SnZnTe<sub>2</sub>, free-standing 2D crystal, +3% biaxial strain in its plane by GGA-PBEsol (remark: doubtful) => ionisation energy 5.66 eV
Cs<sub>2</sub>FeGaS<sub>4</sub> [No. 5], +1.5% biaxial strain in the (001) plane by r²SCAN => maximum local spin moment 3.629 μB